Hg2ClI (space group I4mm), +1% uniaxial strain along [110] by rev-vdW-DF2 → calculated bandgap 1.49 eV